When Hf0.5Ti0.5O2 (orthorhombic, Pbcn) is measured, the optical gap is 3.42 eV (nanostructure, nanocrystalline sputtered film, allowed indirect transition, optical transmission). PBEsol gives ordered Hf₀.₅Ti₀.₅O₂ (P4̄2₁m) a calculated widest gap near the Fermi level of 2.355 eV and a calculated gap between filled and empty levels of 2.355 eV.
LDA predicts that a sheet of HfZr2S6 (R-3) (1 layer) has an ionization energy of 6.6 eV.
PBEsol gives a W atom occupying a Ti lattice site in LiNbO3-type MgTiO₃ (R3c) (substituted fraction x = 1/8) a net spin moment of the cell of 1.999 μB.
r²SCAN predicts that the (11-20) surface of GeSi3C (R-3m) (5.4 Å film) has a density of states within about 0.2 eV of the Fermi level of 0.273 states/eV per atom.
HSE12 gives a Ba atom occupying a Rb lattice site in ordered Rb₀.₅K₀.₅C (Pnma) (substituted fraction x = 1/8) a calculated widest gap near the Fermi level of 4.152 eV, a calculated gap between filled and empty levels of 0.690 eV, a net spin moment of the cell of 1 μB and a largest spin moment on one atom of 0.143 μB.
SCAN gives MgNi₃ (P4̄m2) a density of states within about 0.4 eV of the Fermi level of 1.088 states/eV per atom.
r2SCAN+SOC predicts that a Sn atom occupying a Si lattice site (next to 3 Pd, 1 Si and 5 Ti) in Ti₂PdSi₂ (C2/m) (substituted fraction x = 1/12) has a density of states within about 0.4 eV of the Fermi level of 0.589 states/eV per atom.
PBEsol+DMFT predicts that hexagonal Mn₃Ge has a largest lasting moment of a d shell in the paramagnet of 3.068 μB and a largest instantaneous moment of a d shell of 3.355 μB.
PBEsol gives a neutral Te-on-Zn antisite in K₂ZnTe₂ (C2/c) (pure-element reservoirs, 30-atom supercell) a formation energy of 2.0 eV.
r2SCAN+SOC gives a Rb atom occupying a K lattice site (next to 4 K, 3 Mg and 4 Sn) in K₄MgCdSn₂ (P6̄m2) (substituted fraction x = 1/16) (remark: doubtful: it includes the strain energy of another functional's geometry) a substitution energy of 0.1 eV.
HSE06 predicts that Nb substituting for Ti in ZrTiB4 (P6/mmm) (11.1% Nb) has a density of states within about 0.4 eV of the Fermi level of 0.122 states/eV per atom.
HISS gives a two-dimensional crystal of VPt₂SSe₅ a calculated widest gap near the Fermi level of 1.411 eV, a calculated gap between filled and empty levels of 1.411 eV and a largest spin moment on one atom of 1.256 μB.
PBEsol predicts that the (100) face of RaBiO₂I (Cmcm) (6.2 Å slab) has an electron affinity of 3.7 eV.
r²SCAN gives a neutral missing B atom in Ir₃InB (Pm3̄m) (pure-element reservoirs, 40-atom supercell) a formation energy of 0.1 eV.
HSE06 predicts that the (100) face of TaCo₄Al₃ (I4/mmm) (10.2 Å slab) has a density of states within about 0.2 eV of the Fermi level of 0.241 states/eV per atom, a spin polarisation near the Fermi level of -1.53 % and a largest spin moment on one atom of 1.547 μB.
r²SCAN gives neutral interstitial Sn in MgFeSn₂O₆ (R3) (pure-element reservoirs, 40-atom supercell) (remark: doubtful: the reference from which the result counts may be unsound) a formation energy of 5.2 eV.
PBEsol gives the (0001) face of VW₈Mo₄ (R3̄m) (11.7 Å slab) a work function of 4.1 eV.
PBEsol gives Na2SrO2 (P-3m1) a calculated widest gap near the Fermi level of 2.725 eV and a calculated gap between filled and empty levels of 2.725 eV.
PBEsol gives a thin film exposing the (010) face of HCdOF (approximately 11 Å thick, indexed in the ordered unit cell, with Cl on the outermost F sites) an electron affinity of 5.3 eV.
HSE06 gives a neutral Sc-on-Y antisite (site 1 of 2) in Y₂ScAlN₄ (I4̄) (40-atom host supercell) a calculated widest gap near the Fermi level of 3.310 eV and a calculated gap between filled and empty levels of 3.310 eV.
r2SCAN+SOC predicts that a neutral missing Sb atom in InGaAl₂Sb₄ (P4̄2m) (32-atom host supercell) has a density of states within about 0.4 eV of the Fermi level of 0.367 states/eV per atom.
r2SCAN-L gives an Al atom occupying a Mg lattice site (next to 6 Ga and 6 Mg) in Mg₂Ga (P6̄2m) (substituted fraction x = 1/24) a substitution energy of 0.3 eV.
r2SCAN+D3(BJ) predicts that a Bi atom occupying a Se lattice site (site 7 of 10) in ZrSnPt₃Se₁₀ (P3m1) (substituted fraction x = 1/30) has a lattice constant a of 3.776 Å, a lattice constant c of 27.77 Å, a mean distance from the doped site to its 3 nearest neighbours of 2.727 Å and a change in volume per atom of 0.067 %.
PBEsol+DMFT gives RuCo (R3̄m) a largest lasting moment of a d shell in the paramagnet of 0.720 μB and a largest instantaneous moment of a d shell of 1.642 μB.
HSE06 gives a neutral missing Pd atom (site 5 of 5) in ordered Zr₀.₅Ti₀.₅Pd₇ (P4/mmm) (32-atom host supercell) a density of states within about 0.4 eV of the Fermi level of 0.528 states/eV per atom.
r2SCAN+rVV10 gives Co substituting for Pt (site 4 of 4) in V2Pt9Au (P4/mmm) (1 in 18) a largest spin moment on one atom of 2.156 μB.
PET-MAD-S 1.6 (machine-learned potential) gives a neutral Au vacancy (site 1 of 2) in Nb13Au3 (Pmmm) (32-atom cell, Nb-rich) a formation energy of 2.7 eV.
r2SCAN+D4 predicts that a Rb atom occupying a Ba lattice site in BaZnP₂O₇ (P1̄) (substituted fraction x = 1/4) has a net spin moment of the cell of 1 μB and a largest spin moment on one atom of 0.075 μB.
HSE06 predicts that In substituting for Sn in Ba3HfSn2O9 (P-3m1) (1 in 6) has a calculated widest gap near the Fermi level of 4.334 eV, a calculated gap between filled and empty levels of 0.000 eV and a largest spin moment on one atom of 0.071 μB.
HSE06 gives Mn₃BeSe₄ (P4̄3m) (remark: not the ground state) a calculated band gap of 2.2 eV.
CAM-B3LYP gives InAlAsSb (Pmn2₁) a calculated widest gap near the Fermi level of 3.256 eV and a calculated gap between filled and empty levels of 3.256 eV.
r²SCAN gives a Cl atom occupying a Se lattice site in Zn₇S₄Se₃ (R3) (substituted fraction x = 1/6) a lattice constant a of 10.37 Å, a lattice constant c of 9.581 Å, a mean distance from the doped site to its 4 nearest neighbours of 2.579 Å and a change in volume per atom of 1.864 %.